DFT results

Within optB88-vdW//r2SCAN+rVV10, the reaction [CH3O]* + Ru(chd)(CO)3 → [CH3O]Ru(chd)(CO)2* + CO (Ru(chd)(CO)3 = tricarbonyl(1,3-cyclohexadiene)ruthenium) at a full inhibitor layer of trimethoxy(propyl)silane (bound by Si(nPr)(OMe)3 → SiC5H13O2* + CH3O*; 1.7 per nm²), less one molecule per cell, on pristine TiN(100) (simulation cell cross-section 1.78 nm²) (remark: not checked against measurements; a spectator ligand has slipped on or left its metal) is found to have an energy of the transition state with respect to the separated reactants of 1.70 eV, a surface reaction barrier starting from the adsorbed state of 2.74 eV, a ΔE, separated reactants → adsorbed products of 1.19 eV and a net reaction energy with reactants and products at infinite separation of 1.37 eV.

The reaction O-H* + Mo(NtBu)2(NMe2)2 → O-Mo(NtBu)2(NMe2)* + HNMe2 (Mo(NtBu)2(NMe2)2 = bis(tert-butylimido)bis(dimethylamido)molybdenum) on amorphous HfO$_{2}$ film surface with an areal OH density of 6.7/nm² (simulation cell cross-section 2.39 nm²) was studied in optB88-vdW//r2SCAN+rVV10 (remark: r2SCAN+rVV10 missed its lab check on barriers; one patch of a glass that a learned potential made), where its surface reaction barrier starting from the adsorbed state equals 0.24 eV and its energy of the transition state with respect to the separated reactants equals -1.45 eV.

The reaction Hf(NMe2)4 → C8H23HfN4* + H* (by C-H scission; Hf(NMe2)4 = tetrakis(dimethylamido)hafnium) at a full inhibitor layer of 1,3-diisopropylimidazol-2-ylidene (bound by IiPr → C9H15N2* + ½ H2; 1.9 per nm²) on clean (0001) facet of Ru (simulation cell cross-section 1.57 nm²) was studied in rev-vdW-DF2//r2SCAN+rVV10 (remark: not checked against measurements), where its energy of the transition state with respect to the separated reactants equals 0.80 eV, its surface reaction barrier starting from the adsorbed state equals 1.43 eV and its inhibitor-induced shift in transition-state energy (inhibited minus uninhibited surface, each at its best site) equals 3.63 eV.

Within transition-state theory on rev-vdW-DF2//r2SCAN+rVV10, the reaction Si(OH)(OtBu)3 → Si(OtBu)3* + OH* (Si(OH)(OtBu)3 = tris(tert-butoxy)(hydroxy)silane) at a full inhibitor layer of aniline (bound by aniline → C6H6N* + ½ H2; 2.7 per nm²) on bare W(110) (1.48 nm² cell, gas at 10 Pa) (remark: not checked against measurements; from a constrained structure, not a true saddle; with estimated vibrations) is found to have a log10 of the forward rate constant from the adsorbed state (s⁻¹) at 250 °C of -4.3.